We ran N12 on BaGa2In2O7 (R32) and found that its computed lowest direct bandgap is 1.818 eV.

We ran DFT-r2SCAN on TiNb6Al (Amm2) and found that its crystallographic density Dx is 7.436 g cm⁻³, its average nearest-neighbour interatomic distance is 2.811 angstrom, its lattice parameter along the a axis is 3.348 angstrom, its unit-cell edge length b is 9.141 angstrom, its unit cell dimension c is 9.227 angstrom and its average distance from the Al site to its 14 nearest neighbors is 3.048 angstrom.

When SrNiO3 (Pm-3m) is calculated with PBEsol+DMFT, the largest paramagnetic-state d-shell local moment at long times is 0.081 μ_B, the largest equal-time local magnetic moment of any d shell is 1.208 μ_B and the QP mass enhancement is 1.081.

When MoNi9Sb2 (P4/mmm) is calculated with DFT-r2SCAN, the average volume per atom is 12.3 Å³ per atom.

We ran DFT-HSE06 on Mg2Hg6S5Se3 (P3m1) (-1.2% biaxial strain in the (11-20) plane) and found that its computed lowest direct bandgap is 0.386 eV.

We ran DFT (LDA) on SrPbZrVO6 (F-43m) and found that its electronic density of states near the Fermi level (within about 0.2 eV) is 0.371 states/eV per atom, its spin polarization near the Fermi level is 68.73 % and its highest spin magnetic moment among all atomic sites is 0.817 μ_B.

We ran DFT-r2SCAN on Y2ScAlN4 (Pmmm) and found that its computed band gap is 0.82 eV.

When Sc4Sb2AsP (P-3m1) is calculated with SevenNet-0 (machine-learned potential), the ΔHf is -1.23 eV/atom.

We ran r2SCAN+D3(BJ) on C7H7ClO4 (P-1) (+4.5% biaxial strain in the (010) plane, other dimensions held) and found that its hole conductivity effective mass (directional harmonic mean) is 6.481 mₑ.

When Ta6PdAu (P4/mmm) is calculated with DFT-r2SCAN, the crystallographic density Dx is 16.44 g cm⁻³, the average nearest-neighbour interatomic distance is 2.826 angstrom, the lattice parameter along the a axis is 3.338 angstrom, the unit cell dimension c is 25.18 angstrom and the average distance from the Pd site to its 14 nearest neighbors is 3.024 angstrom.

When Mn3FePd4 (P2/m) (+0.5% biaxial strain in the (001) plane) is calculated with vdW-DF2, the computed band gap is 0.00 eV.

When Hf4N3 (R-3m) (+3% biaxial strain in the (0001) plane, other dimensions held) is calculated with DFT-PBEsol, the computed band gap is 0.00 eV.

We ran SG4 on Mo (Im-3m) (+2.4% uniaxial strain along [001], other dimensions held) and found that its electronic density of states near the Fermi level (within about 0.2 eV) is 0.620 states/eV per atom, its average vF is 7.813 10⁵ m/s and its uniaxial stress (+ tensile, − compressive) is 11.24 GPa.

When Cd4ZnSTeSe3 (C2) (+2.4% uniaxial strain along [010], other dimensions held) is calculated with DFT-r2SCAN, the average nearest-neighbour interatomic distance is 2.611 angstrom, the minimum first-shell distance around Cd is 2.579 angstrom and the largest Cd–ligand distance in the first coordination shell is 2.817 angstrom.

When O (P42/mnm) (at 2 GPa) is calculated with HSE06+D3, the magnetization M is 1.00 μB per atom.

We ran DFT-PBEsol on Sc4PdNi3 (R-3m) (-2% biaxial strain in the (0001) plane) and found that its average volume per atom is 15.5 Å³ per atom.

When TiNbCo2Cu (Ama2) is calculated with DFT-r2SCAN, the lattice parameter along the a axis is 5.855 angstrom, the unit-cell edge length b is 9.586 angstrom, the unit cell dimension c is 9.568 angstrom, the crystallographic density Dx is 7.971 g cm⁻³ and the average nearest-neighbour interatomic distance is 2.433 angstrom.

We ran DFT-r2SCAN on BaScGeF (P4/nmm) and found that its average volume per atom is 25.3 Å³ per atom.

When Co2NiCu2 (C2/m) (+1% uniaxial strain along [010]) is calculated with EAM (force field), the average volume per atom is 11.4 Å³ per atom.

When TaWRh4Ni2 (P1) is calculated with DFT-PBEsol, the electronic density of states near the Fermi level (within about 0.4 eV) is 0.662 states/eV per atom and the ΔE vs. Amm2 order is 4.416 meV atom⁻¹.

We ran r2SCAN+D3(BJ) on C6Al2Cl10N2S4 (P-1) (at 1.5 GPa) (remark: doubtful) and found that its effective mass of electrons is 1.88 mₑ.

When Ba2UMnO6 (Fm-3m) is calculated with MACE-MPA-0 (machine-learned potential), the average volume per atom is 15.8 Å³ per atom.

We ran rev-vdW-DF2 on Sc4Se3Te3 (R-3m) (+0.75% biaxial strain in the (0001) plane) (remark: doubtful: the gap is so narrow that the bands may be inverted) and found that its effective mass of electrons is 0.56 mₑ.

When NaAgTlAlS4 (I-4) is calculated with PET-OMat-S (machine-learned potential) (remark: without LO-TO splitting), the ω_max(Γ) is 402 cm^-1.

We ran MS1 on Ta4AlW5 (P4/mmm) (-1.2% biaxial strain in the (100) plane) and found that its electronic density of states near the Fermi level (within about 0.2 eV) is 0.682 states/eV per atom.

When Ba3Hf2Se7 (I4/mmm) is calculated with DFT-r2SCAN, the average volume per atom is 29.9 Å³ per atom.

We ran DFT-HSE06 on WTe3 (Cmcm) (+5.4% shear strain between [001] and [100]) and found that its computed band gap is 0.00 eV.

When TiSn2PtTe8 (Cm) is calculated with r2SCAN+rVV10, the ΔHf is -0.37 eV/atom.

When Zr3AlN (Cmcm) (-1.5% uniaxial strain along [001]) is calculated with DFT-HSE06, the electronic density of states near the Fermi level (within about 0.2 eV) is 0.397 states/eV per atom, the energy relative to the unstrained structure is 2.777 meV atom⁻¹ and the uniaxial stress (+ tensile, − compressive) is -3.510 GPa.

We ran DFT-r2SCAN on Ga5NP4 (Imm2) and found that its computed band gap is 0.62 eV.

When IrNi3Ge2Si2 (Pm) (+2.4% uniaxial strain along [001]) is calculated with PET-OMat-S (machine-learned potential), the energy relative to the unstrained structure is 2.756 meV atom⁻¹ and the uniaxial stress (+ tensile, − compressive) is 2.739 GPa.

We ran r2SCAN+D3(BJ) on C2H4N2Se2 (P21/c) (at 2 GPa) and found that its computed band gap is 1.83 eV.